Simulation summary

At the r2SCAN+rVV10 level, an isolated N2 molecule on free-standing graphene with a di-vacancy rimmed by 4 substitutional N atoms (dissociative chemisorption state) (remark: one such state, which may not be the lowest) shows a d(COM–sheet mid-plane) of 0.49 angstrom, a COM-to-defect-center distance projected onto the sheet plane of 0.23 angstrom, a Bader charge of the molecule's atoms together of -0.14 e, a shortest N···N contact distance, guest molecule to sheet of 1.24 angstrom, a N-N distance between the molecule's formerly bonded atoms of 2.299 Å and a maximum atomic displacement in the sheet of 0.44 angstrom.